HSE06 predicts that an O vacancy whose neighbors include 2 N in place of 2 O, near the interface of a-Al₂O₃ on a-InGaZnO₄ (5.1 Å into the amorphous Al2O3 from interface 1) (remark: one site in one model; a metastable level; the defect moves or rebonds away from this site; includes a wider rearrangement of the stack; an unsure charge correction; this method missed its lab check) has a thermodynamic charge-state transition energy (+5/+4) measured from the valence band top of amorphous InGaZnO₄ of 2.59 eV.

HSE06 gives oxygen interstitial near the heterointerface of an amorphous SiO₂ film on amorphous InGaZnO₄ (1.8 Å into the amorphous InGaZnO4 from interface 1, bonded to 1 In + 1 Si + 1 Zn at charge +2, bonded to 1 In + 1 Si + 1 Zn at charge -2) (remark: one site in one model; includes a wider rearrangement of the stack; the defect moves or rebonds away from this site; not converged with the cell's size; its depth differs with its charge; this method missed its lab check) a thermodynamic charge-state transition energy (0/-2) measured from the valence band top of amorphous InGaZnO₄ of 1.87 eV, an E_CBM(a-InGaZnO₄) − ε(0/-2) of 0.75 eV, a thermodynamic charge-state transition energy (0/-2) measured from the valence band top of amorphous SiO₂ of 2.28 eV and an E_CBM(a-SiO₂) − ε(0/-2) of 5.20 eV.